First-principles data

Au5CuBi4 (I4)
functional: MACE-MPA-0 (machine-learned potential)
C44: 11.59 GPa
ν_VRH: 0.418
longitudinal sound velocity vl (polycrystalline): 2.614 km s⁻¹
polycrystalline shear wave velocity: 0.982 km s⁻¹
θD from elastic constants: 116.2 K

Ga1 Mo3 Se3 (P6_3/m), substitutional Zn impurity at the Ga site, substitution level 1/4
functional: SevenNet-l3i5 (machine-learned potential)
substitution energy E_sub: 0.52 eV

SrPdNiSb2 (P4/nmm), (100) surface, 6.8 Å film
functional: r2SCAN
⟨dNN⟩: 2.712 Å
film thickness (nucleus to nucleus): 5.167 Å
minimum interatomic distance: 2.435 Å

tetragonal SrTiO3 (I4/mcm), substitutional N impurity at the O site (6-fold site), x_N = 4.17%
functional: r2SCAN
cell parameter a: 5.532 Å
lattice parameter c: 7.871 Å
average distance from the dopant site to its 2 nearest neighbors: 1.961 Å
ΔV_atom/V_atom: 0.567 %

(10-10) Cu3 Ir1 surface (P6_3/mmc), 13.4 Å thick film
functional: r2SCAN
calculated band gap: 0.00 eV

(100) double perovskite Sr2FeReO6 surface (I4/m), 11.0 Å thick film
functional: r2SCAN
remark: doubtful
⟨dNN⟩: 1.996 Å
film thickness (nucleus to nucleus): 11.07 Å
minimum interatomic distance: 1.748 Å

(110) ordered LaP0.5As0.5 surface (P4/mmm), 6.0 Å thick film
functional: PBEsol
work function φ: 3.60 eV

Al1 Ca1 Ga2 In1 Ir1 (Pmma), substitutional Zr impurity at the Ca site, substitution level 1/4
functional: r²SCAN+rVV10
substitution energy E_sub: 0.78 eV

(11-20) I1 Mg1 O6 Tl1 surface (P312), 7.8 Å thick film
functional: HSE06
calculated band gap: 1.89 eV

(110) Ba4 Ca1 Zn1 surface (P4/mmm), 8.7 Å thick film
functional: HSE06
work function φ: 2.37 eV

(010) Ag1 Au5 surface (Cmmm), 12.4 Å thick film
functional: PBEsol
E_surf: 1.16 J m-2

(11-20) Cl6 Cr1 Na1 Tl2 surface (P-3m1), 13.8 Å thick film
functional: r²SCAN+rVV10
electron affinity χ: 4.34 eV

ordered Mg0.5Cd0.5Se (P-4m2), substitutional Sb impurity at the Se site, substitution level 1/16
functional: GAM
total magnetization of the cell: 1 Bohr magnetons
maximum spin magnetic moment on a single atom: 0.228 Bohr magnetons

Bi1 Si1 Te3 (P-31m)
functional: r²SCAN+rVV10
formation enthalpy: -0.22 eV atom⁻¹

CuAl2O4 spinel, substitutional Ag impurity at the Cu site, substitution level 1/4
functional: HISS
remark: doubtful: this method may have relaxed the cell to another structure than the given one
density of states within about 0.4 eV of the Fermi energy: 0.050 states/eV per atom
spin polarisation near the Fermi level: -100 %

B8 MgTe, substitutional Bi impurity at the Mg site, substitution level 1/24
functional: PET-MAD-S 1.6 (machine-learned potential)
substitution energy E_sub: 2.24 eV

high-temperature BaSiO3, substitutional Se impurity at the O site (site 2 of 3), substitution level 1/24
functional: HSE06
cell parameter a: 4.650 Å
b-axis lattice constant: 5.769 Å
lattice parameter c: 12.72 Å
mean nearest-neighbor distance dNN of the dopant site: 2.198 Å
ΔV_atom/V_atom: 5.410 %

MoNi14Ge (P4/mmm)
functional: r2SCAN
remark: doubtful: the average over energy may be far from the value at the Fermi level itself, and can even change the other way
spin polarisation near the Fermi level: -54.19 %

Sn2 Te3 (R-3m), atomically thin sheet, 2 ML
functional: LDA
remark: doubtful
cleaving energy: 0.31 J m-2

Mg2ZnS2Se (Cmc21), Bi substituting for Zn, 1 in 8
functional: BLYP
total magnetization of the cell: 1 Bohr magnetons
maximum spin magnetic moment on a single atom: 0.538 Bohr magnetons

TiNb2Mo (Fm-3m)
functional: SG4
calculated band gap: 0.00 eV

Ag1 Pd3 Te1 (P2_1/m)
functional: r2SCAN
density of states within about 0.2 eV of the Fermi energy: 0.352 states/eV per atom

SrLaAgSe3 (P21/m)
functional: HSE06
cell parameter a: 7.978 Å
b-axis lattice constant: 4.285 Å
lattice parameter c: 10.23 Å
theoretical density: 5.592 g/cm3
⟨dNN⟩: 2.860 Å
lattice angle β of the conventional cell: 104.0 degrees

NbVO5 (P21/m), (010) surface, 5.5 Å film
functional: HSE06
electron affinity χ: 4.42 eV